Simulation summary

formula & space group & system & functional & computed electronic gap between occupied and empty levels [eV] \\
\hline
Cd$_2$HgS$_2$Se & P3m1, #156 & Cd-site In (next to 3 S and 1 Se), 1 in 8 & DFT (PBEsol) & 0.000 \\
ordered SnS$_{1.5}$Se$_{0.5}$ & P3m1, #156 & neutral native S interstitial, under +1% of biaxial strain in the (0001) plane, 24-atom cell & PBE+D3(BJ) & 0.135 \\